r2SCAN+rVV10 run on β-ZrF4(100), reaction Zr* + 4 F* + 2 CH3COOH(g) → Zr vacancy + ZrF2(CH3COO)2(g) + 2 HF(g) at a top Zr atom (originally bonded to 6 F), 1.54 nm² cell (remark: this method missed its lab check on which materials etch) finished: overall reaction energy per atom removed = 3.62 eV
r2SCAN+rVV10 run on bulk solid phase of AlF3 [R-3c], etch reaction AlF3(s) + 2 N2H4(g) → AlF3(N2H4)2(g) finished: overall reaction energy per atom removed = 0.40 eV
HSE06-D3(BJ)//r2SCAN+rVV10 run on fluorinated monoclinic HfO2(-111), with 18.3 F per nm², reaction Hf* + 4 F* + CH3SH(g) → Hf vacancy + HfF3(SCH3)(g) + HF(g) at a top Hf atom (originally bonded to 6 F; already out on the surface, 6.3 Å from its lattice site), in a rebuilt form of the surface, 1.31 nm² cell (remark: r2SCAN+rVV10 missed its lab check on which materials etch; the surface has many rebuilt forms, and lower ones may exist; the surface is metastable, as it has a lower form) finished: overall reaction energy per atom removed = 3.32 eV
HSE06-D3(BJ)//r2SCAN+rVV10 run on bulk solid phase of GaF3 [R-3c], etch reaction GaF3(s) + HBr(g) → GaF2Br(g) + HF(g) (remark: only r2SCAN+rVV10 has a lab check's verdict) finished: overall reaction energy per atom removed = 1.90 eV
r2SCAN+rVV10 run on CdF2 surface with (111) orientation, reaction Cd* + 2 F* + 2 H2(g) → Cd vacancy + CdH2(g) + 2 HF(g) at a top Cd atom (originally bonded to 7 F), 1.50 nm² cell (remark: this method missed its lab check on which materials etch) finished: overall reaction energy per atom removed = 5.25 eV
HSE06-D3(BJ)//r2SCAN+rVV10 run on ZnF2 surface with (110) orientation, reaction Zn* + 2 F* + N2H4(g) → Zn vacancy + ZnF2(N2H4)(g) at a top Zn atom (originally bonded to 5 F), 1.65 nm² cell (remark: not checked against measurements) finished: overall reaction energy per atom removed = 2.56 eV
ωB97M-V//r2SCAN+rVV10 run on SnF4(001), reaction Sn* + 4 F* + 2 PEt3(g) → Sn vacancy + SnF4(PEt3)2(g) at a top Sn atom (originally bonded to 6 F), 1.65 nm² cell (remark: not checked against measurements) finished: overall reaction energy per atom removed = 1.52 eV
RPBE//r2SCAN+rVV10 run on surface-fluorinated β-Ga2O3(010), 11.6 F nm⁻², reaction Ga* + 3 F* + 3 Hacnac(g) → Ga vacancy + Ga(acnac)3(g) + 3 HF(g) (acnac = 4-iminopent-2-en-2-olate) at a top Ga atom (originally bonded to 3 F and 2 O), 1.37 nm² cell (remark: r2SCAN+rVV10 missed its lab check on which materials etch; the surface is metastable, as it has a lower form) finished: overall reaction energy per atom removed = 2.54 eV
rev-vdW-DF2//r2SCAN+rVV10 run on bulk solid phase of ZrF4 [C2/c], etch reaction ZrF4(s) + PEt3(g) → ZrF4(PEt3)(g) (remark: only r2SCAN+rVV10 has a lab check's verdict) finished: overall reaction energy per atom removed = 1.04 eV